Calculations on an O atom (neighbours Ga at 1.80 Å (which has 3 O), Zn at 2.20 Å (5 O), In at 2.22 Å (5 O), In at 2.40 Å (6 O); 2.51 Å from the defect) at an O vacancy (charge +2; the missing O was bonded to 2 In, 1 Ga and 1 Zn; nearest metals Ga at 2.2 Å, In at 2.3 Å, In at 2.6 Å, Zn at 3.7 Å and Zn at 3.7 Å) in amorphous InGaZnO₄ with a low mass density of 5.53 g cm⁻³ with LAK ΔSCF on r2SCAN geometries (remark: not checked against measurements; a learned potential made the glass; includes a lasting rearrangement of the glass; without the cell's charged background, about 0.2 eV higher per unit of positive charge) yield a core-level O 1s binding-energy shift (relative to its element's mean in the defect-free film) of 0.63 eV.